Simulation summary

Q: What does transition-state theory on optB88-vdW//r2SCAN+rVV10 give for HfCl4 adsorbed on a full inhibitor layer of ethanethiol (bound by EtSH → C2H5S* + ½ H2; 6.1 per nm²), less one molecule per cell, on bare Cu(111) surface (1.48 nm² cell) (remark: not checked against measurements; the inhibitors move aside, over an unknown barrier; with estimated vibrations)?
A: The Arrhenius activation energy of molecular desorption at 250 °C is 1.04 eV, the common logarithm of k$_{des}$ in s⁻¹ for the molecularly adsorbed species leaving intact at 150 °C is 4.5, the common logarithm of k$_{des}$ in s⁻¹ for the molecularly adsorbed species leaving intact at 250 °C is 6.9 and the common logarithm of k$_{des}$ in s⁻¹ for the molecularly adsorbed species leaving intact at 350 °C is 8.5.

Task: estimate the LC-ωPBE-D3(BJ)/SMD//B3LYP-D4 result for Si cluster model SiH$_2$F-SiH$_3$ undergoing Si-Si oxidation by aqueous peroxyacetic acid (3 further explicit waters, etchant at 1 mol/L, multistep oxidation) (remark: this method missed its lab check).
Answer: ΔG‡ at 25 °C (maximum rise in G from the reactants or any prior minimum) 93.9 kJ/mol and log10 of the reaction rate per bond in 1/s from the Eyring equation at 25 °C with 1 M etchant -3.7

Task: estimate the detailed balance with unit sticking on optB88-vdW//rev-vdW-DF2 result for H$_2$ on Hf/N-terminated HfN(100) (remark: the same calculation in rev-vdW-DF2 missed its lab check on binding energies; the program warned about an electronic state).
Answer: log10 of the thermal desorption rate constant k$_{des}$ in s⁻¹ at 200 °C 12.3, log10 of the thermal desorption rate constant k$_{des}$ in s⁻¹ at 300 °C 12.5 and log10 of the thermal desorption rate constant k$_{des}$ in s⁻¹ at 400 °C 12.5

Task: estimate the LAK ΔSCF on r2SCAN geometries result for an O atom (neighbours Zn at 1.84 Å (which has 3 O), Ga at 1.86 Å (4 O), Zn at 1.90 Å (4 O); 3.05 Å from the defect) at an O vacancy (charge +2; the missing O was bonded to 2 Ga and 1 Zn; nearest metals Zn at 2.8 Å, Ga at 3.0 Å, Ga at 3.1 Å, Ga at 3.1 Å and Zn at 3.1 Å) in a-InGaZnO$_4$ at a low density of 5.24 g/cm³ (remark: not checked against measurements; a learned potential made the glass; includes a lasting rearrangement of the glass; without the cell's charged background, about 0.2 eV higher per unit of positive charge).
Answer: oxygen 1s core-level binding energy minus its mean value in the film without defects 0.70 eV

Task: estimate the r2SCAN ΔSCF on r2SCAN+rVV10 geometries result for an O atom (in C7H8OSi; bonded to C and Si; accepting an H bond from O) of the adsorbed product of the step O-H* + O-SiPh(OMe)2* → (O)2SiPh(OMe)* + MeOH (earlier: SiPh(OMe)3 binds at O-H and loses OMe as MeOH) on amorphous SiO$_2$ with 4.1 OH groups/nm² (coverage 0.69 per nm²) (remark: not checked against measurements; one small patch, and a learned potential made the glass; the surface is metastable, as it has a lower form; the product may have lower forms).
Answer: core-level O 1s binding-energy shift (relative to O bonded to C and Si in gaseous SiPh(OMe)3) 0.54 eV, initial-state part of the O 1s shift (relative to O bonded to C and Si in gaseous SiPh(OMe)3) 1.31 eV and final-state (screening) part of the O 1s shift (relative to O bonded to C and Si in gaseous SiPh(OMe)3) -0.77 eV

Q: What does r2SCAN meta-GGA give for an O atom (bonded to 1 Ga and 3 Zn; 3.01 Å from the defect) at interstitial H (charge -1; as a hydroxyl; nearest metals Zn at 2.5 Å, Zn at 2.7 Å, Zn at 2.8 Å, Ga at 2.9 Å and Ga at 3.0 Å) in amorphous Ga-Zn mixed oxide with a molar Ga-to-Zn ratio of 1:2 (remark: not checked against measurements; a learned potential made the glass; it may ionize in a larger cell; metals trap two of the electrons, and in HSE06 such forms are almost never as stable as charge +1; without the cell's charged background, about 0.2 eV higher per unit of positive charge; with the core hole its sign may differ)?
A: The initial-state oxygen 1s core-electron binding energy minus its mean value in the film without defects is -0.50 eV and the initial-state O 1s core-level binding energy shift relative to the same atom in the defect-free structure is -0.06 eV.

Task: estimate the RPBE//rev-vdW-DF2 result for *H$_2$O → *OH + *H over Rh(211) (remark: not checked against measurements).
Answer: reaction energy for separately adsorbed reactants and products -0.40 eV

Q: What does r2SCAN-D4//ωB97X-D3(BJ) give for the gas-phase dissociation Ta(NtBu)H3 → Ta(NtBu)H2 + H (remark: not checked against measurements)?
A: The bond strength (BDE, 0 K) is 3.33 eV.

Q: What does r2SCAN meta-GGA give for wurtzite GaN with Li on 8.33% of the cation sites and Si on 16.7% of the cation sites (stress-free, one quasi-random Ga36Si8Li4N48 cell) (remark: not checked against measurements)?
A: The longitudinal acoustic velocity along c (open circuit) is 8.43 km/s.

Task: estimate the r2SCAN+rVV10 with PBEsol's Born charges and ε∞ result for a (110)-oriented rock-salt MgO/BeO superlattice (4 and 2 cation planes in turn, stress-free, space group P21, pseudocubic axes a ≤ b, single domain at 0 K and fixed strain) (remark: not checked against measurements; r2SCAN+rVV10 misses the rise in permittivity seen in real (Be,Mg)O films).
Answer: cross-plane relative permittivity ε$_r$ between applied fields of ±1 MV/cm 7.90, P(1 MV/cm) − P(0) normal to the layers 0.61 μC/cm2 and stored energy density ∫E dP from 0 to 1 MV/cm normal to the layers 0.31 J/cm³

Task: estimate the r2SCAN+rVV10 result for monoclinic P21/c ZrO$_2$ with 6.25% Sc substitution on the cation sublattice and, on the O sublattice, 1.56% charge-compensating plus 3.12% uncompensated vacancies (stress-free, one quasi-random Zr30Sc2O61 cell).
Answer: mass density ρ 5.646 g/cm^3 and effective polar phonon frequency 354 cm⁻¹

Q: What does B3LYP-D4/C-PCM give for the second intermediate in the aqueous cleavage of the Si-N bond of Si(NH2)2F-NHSiH3 (a cluster model of silicon nitride) by H3PO4 with H3O⁺ (3 further explicit waters, etchant at 1 mol/L, its parts already together, associative path; at this point: adduct)?
A: The Si-N bond distance (bond to the leaving group) is 1.706 Å, the silicon–oxygen distance in the new bond is 1.678 Å and the angle between the newly formed bond and the leaving-group bond is 122 °.

Task: estimate the rev-vdW-DF2 result for the CH$_3$CHCH$_2$/Ir(211) adsorption system (remark: this method missed its lab check on binding energies).
Answer: harmonic-oscillator adsorption free energy at 10 Pa, 200 °C -0.71 eV, harmonic-oscillator adsorption free energy at 10 Pa, 300 °C -0.45 eV and harmonic-oscillator adsorption free energy at 10 Pa, 400 °C -0.18 eV

Q: What does r2SCAN+rVV10 give for Cl adsorbed on clean Mo(110), coverage 3.6 nm⁻² (0.84 nm² cell) (remark: this method missed its lab check on level shifts)?
A: The WF is 4.54 eV and the work function change upon surface modification is -0.12 eV.

Q: What does scalar-relativistic r2SCAN give for an isolated neutral C–I atom pair (lowest electronic state found, classical scattering by the repulsive part of the potential, C striking I at rest, by laboratory energy) (remark: not checked against measurements)?
A: The elastic stopping cross section at 109 eV is 53.3 eV Å², the elastic stopping cross section at 328 eV is 89.1 eV Å², the elastic stopping cross section at 1095 eV is 139 eV Å² and the elastic stopping cross section at 3284 eV is 179 eV Å².

Q: What does r2SCAN meta-GGA give for a Zn atom (neighbours O at 2.01, 2.02, 2.02 and 2.11 Å; H at 1.80 Å; nearest metal Zn at 2.77 Å; 1.8 Å from the defect) at interstitial H (charge 0; as H on metal; nearest metals Zn at 1.8 Å, Zn at 1.8 Å, Zn at 2.4 Å, Zn at 3.0 Å and Zn at 3.1 Å) in amorphous In-Zn mixed oxide with a molar In-to-Zn ratio of 1:3 (remark: a learned potential made the glass; the structure isn't a minimum in HSE06; this form is never the stable one in HSE06)?
A: The s-orbital spin population in the atom's PAW sphere is -0.003 electrons, the p-electron spin moment of the atom within its PAW sphere is 0.013 electrons and the local d spin magnetization in the PAW sphere is 0.043 electrons.

Task: estimate the r2SCAN on HSE06 geometries result for the C-As pair (C$_\text{i}$–As$_\text{Si}$) in Si (charge 0, spin 1/2, about Cs symmetry, nucleus: Si with 4 Si at 2.32 to 2.36 Å, 3.32 Å from the atom with the most spin, mean of 2 alike) (remark: sensitive to the k-mesh; the isotropic part lacks core polarization).
Answer: ²⁹Si isotropic hyperfine coupling constant -30.7 MHz and axial component b of the ²⁹Si hyperfine tensor (A∥ = a + 2b) -4.72 MHz

Task: estimate the ωB97M(2) with measured sublimation enthalpies and rev-vdW-DF2's formation energy of the solid result for the reaction 3/2 [RhCl3]2(g) + 7 SiH4(g) → Rh3Si4(s) + 3 SiHCl3(g) + 25/2 H2(g) (remark: the same calculation in ωB97M-V missed its lab check).
Answer: enthalpy change of the reaction at 298 K -19.59 eV

Q: What does r2SCAN meta-GGA give for an In atom (bonded to 6 O; to 5 O without the defect; 2.94 Å from the defect) at interstitial H (charge -1; as a hydroxyl; nearest metals In at 2.6 Å, Ga at 2.7 Å, In at 2.8 Å, In at 2.9 Å and In at 2.9 Å) in non-crystalline In–Ga–Zn oxide with [In]:[Ga]:[Zn] = 2:2:1 (remark: such values missed their lab check, which had only other elements; a learned potential made the glass; the structure isn't a minimum in HSE06; metals trap two of the electrons, and in HSE06 such forms are almost never as stable as charge +1; includes a lasting rearrangement of the glass; the sign means little, as η is near 1)?
A: The ¹¹⁵In NQCC (C_Q) is 178 MHz and the electric-field-gradient (EFG) asymmetry η is 0.97.

Task: estimate the r2SCAN meta-GGA result for the S-N pair (S$_\text{O}$–N$_\text{O}$) in baddeleyite-type HfO$_2$ (charge -1, on the O site with 3 Hf at 2.04 to 2.14 Å and the O site with 4 Hf at 2.14 to 2.25 Å) (remark: such values missed their lab check).
Answer: average initial-state O 1s core-level shift (CLS, binding-energy scale) from pristine bulk for 2 atoms in the shell 3.9 Å from the defect center, higher in value of the shell's 2 environments -0.21 eV and O 1s binding energy shift relative to defect-free bulk in the initial-state approximation (single atom 5.3 Å from the defect centre) -0.29 eV

Task: estimate the RPBE//rev-vdW-DF2 result for the dissociation of adsorbed AlH$_3$Cl into adsorbed AlH$_2$Cl and H on the Al/Ir-terminated IrAl(110) surface (remark: this method puts whole depositions too far uphill; a bond is so stretched that an adsorbate may be little more than its pieces).
Answer: reaction energy for separately adsorbed reactants and products -0.75 eV

Q: What does r2SCAN meta-GGA give for brittle cleavage along a (0001) sheet of Si solutes occupying Ru lattice sites in Ru in P6$_3$/mmc (3.95 Si per nm² or 1 per 4 primitive cells of the plane, neutral cell, cut between atomic planes 2.13 Å apart, with Si on the relaxed surface after cleaving)?
A: The Si Bader charge is 0.22 e, the d$_{min}$(Si-Ru) is 2.593 Å and the Si height above the topmost host atom is 0.02 Å.

Q: What does r2SCAN meta-GGA give for the V_Nb–F complex in Al$_3$Nb in I4/mmm (F next to 2 Al, including the vacancy's formation, F taken from F2 gas, removed Nb referred to the pure element) (remark: not checked against measurements)?
A: The dissolution energy neglecting zero-point vibrations is -0.29 eV and the solution energy E$_{sol}$ including zero-point energy is -0.27 eV.

Q: What does scalar-relativistic Hartree-Fock give for an isolated neutral P–Nb atom pair (lowest electronic state found, relative to the separate atoms) (remark: not checked against measurements)?
A: The interaction energy ΔE$_{int}$ at 1.8 Å is 2.392 eV and the interaction energy ΔE$_{int}$ at 2 Å is 0.165 eV.